Compound  Space group  measured  Theory  G-modulus [GPa]  Elastic modulus (E) [GPa]
ordered Ba0.5Ca0.5Te2  #125  -  r2SCAN+rVV10  22  55
ReRh2Pt2  #12  -  r2SCAN  151  388
Cs2KAsF6  #225  -  r2SCAN  17  45
Sc3TaN4  P63/mmc  -  r2SCAN  189  455
NiOsO4  #65  -  r2SCAN  98  252
rock-salt lanthanum bismuthide  -  -  r2SCAN  30.2  76
Li3SeF  #221  -  r2SCAN  41  97
Zr3S  #63  -  r2SCAN  59  152
Ti3Fe2Be  #123  -  r2SCAN  109  271
Fe3GaSi2  #191  -  r2SCAN  98  241
BiMn2O2(AsO4)  #62  -  r2SCAN+U  34  90
CrB-type ThRu  -  -  r2SCAN  32  89
LiCuF2  #166  -  r2SCAN  29  76
ordered Cd0.8Zn0.2Te  #82  -  r2SCAN+rVV10  15  41
ZrMn4Ni15  #123  -  r2SCAN  95  244
Fe13Ge2  #2  -  r2SCAN  76  197
Sc6Ga2N  Fm-3m  -  r2SCAN  48  120
NbRhSn half-Heusler  -  -  r2SCAN  71  186
MgGaO(PO4)  #15  -  r2SCAN  91.3  231
β-DyAl3  #166  -  r2SCAN  66  157
Na2MgCl4  #55  -  r2SCAN+rVV10  16  41
Hf3CuGa3  C2/m  -  r2SCAN  77.3  195
Fe4Co8GaSi3  #166  -  r2SCAN  120  306
Mn2RuGa  F-43m  -  r2SCAN  69  178
Ag2CdSiO4  #82  -  r2SCAN+rVV10  18  51
SrAlSiN3  #4  -  r2SCAN  102  255
ZrNi3P2  C2/m  -  r2SCAN  86  225
NiP4O11 (nickel ultraphosphate)  #14  -  r2SCAN+U+rVV10  34  78
LiVOF3  #4  -  r2SCAN+U  31  75
LiCuO2  C2/m  -  r2SCAN  49  125
Au  Fm-3m  shear modulus 28 GPa (fcc, polycrystal), Young's modulus 81 GPa (hard)  r2SCAN  18.5  53.4
Fe7Ti5O18  #1  -  r2SCAN+U  68  182